{"compound": "Mg16Zn16Te31S", "space_group": "Cmm2, #35", "method": "HSEsol", "volume [Å³/atom]": 30}
{"compound": "Heusler Co2ZrAl (331)", "method": "r2SCAN meta-GGA", "work function [eV]": 3.8}
{"compound": "Hf5Ti2N8", "space_group": "Cmcm, #63", "method": "r2SCAN meta-GGA", "formation energy [eV/atom]": -1.9}
{"compound": "LiZn5Ti12O30 (100)", "space_group": "Amm2, #38", "method": "r2SCAN meta-GGA", "surface energy [J/m2]": 0.8}
{"compound": "Pd17Tl7", "space_group": "P4/mmm, #123", "method": "r2SCAN meta-GGA", "volume [Å³/atom]": 17}
{"compound": "Mn5O8", "space_group": "R-3m", "method": "r²SCAN+U", "density [g/cm³]": 4.81, "observed": "Mn5O8 (monoclinic, C2/m): density 4.85 g/cm³ (293 K)"}
{"compound": "Cs2Li2CoO4", "space_group": "P-1", "method": "r²SCAN+U", "bulk modulus [GPa]": 41}
{"compound": "Al4Sb3As (110)", "space_group": "Pmn2_1, #31", "method": "r²SCAN+rVV10", "surface energy [J/m2]": 0.7}